Computed values

## tetragonal lithium metaborate (LiBO₂) (I4̄2d), 600 K
DFT (r2SCAN) results
50% thermal conductivity accumulation frequency at 100 nm grain size: 189 cm⁻¹
90% thermal conductivity accumulation frequency at 100 nm grain size: 611 cm⁻¹

## orthorhombic scandium arsenate (ScAsO₄) (Cmcm), 600 K
DFT (r2SCAN) results
50% thermal conductivity accumulation frequency at 100 nm grain size: 100 cm⁻¹
90% thermal conductivity accumulation frequency at 100 nm grain size: 309 cm⁻¹

## Co2MnS4 (Fd-3m), at 600 K
DFT (r2SCAN) results
50% thermal conductivity accumulation frequency at 100 nm grain size: 92 cm⁻¹
90% thermal conductivity accumulation frequency at 100 nm grain size: 228 cm⁻¹

## orthorhombic Ba₄AgCuO₆ (Cmcm), 600 K
DFT (r2SCAN) results
50% thermal conductivity accumulation frequency at 100 nm grain size: 49 cm⁻¹
90% thermal conductivity accumulation frequency at 100 nm grain size: 209 cm⁻¹

## Sr6Te3SeS2 (C2/m), at 600 K
r2SCAN+rVV10 results
50% thermal conductivity accumulation frequency at 100 nm grain size: 54 cm⁻¹
90% thermal conductivity accumulation frequency at 100 nm grain size: 104 cm⁻¹

## orthorhombic LiNdTi₂O₆ (Pmc2₁), 300 K
DFT (r2SCAN) results
50% thermal conductivity accumulation frequency at 100 nm grain size: 79 cm⁻¹
90% thermal conductivity accumulation frequency at 100 nm grain size: 296 cm⁻¹

## perovskite potassium nickel trifluoride, 300 K
r2SCAN+U results
50% thermal conductivity accumulation frequency at 100 nm grain size: 112 cm⁻¹
90% thermal conductivity accumulation frequency at 100 nm grain size: 258 cm⁻¹

## rhombohedral Sr₂CuO₂Br (R3̄m), 300 K
DFT (r2SCAN) results
50% thermal conductivity accumulation frequency at 100 nm grain size: 68 cm⁻¹
90% thermal conductivity accumulation frequency at 100 nm grain size: 141 cm⁻¹